Simulation summary

DFT (r2SCAN) predicts that Fe2Co3Ni4 in C2/m has a density of states within about 0.2 eV of the Fermi level of 0.660 states/eV per atom, a spin polarisation near the Fermi level of -59.60 % and a largest spin moment on one atom of 3.041 μB.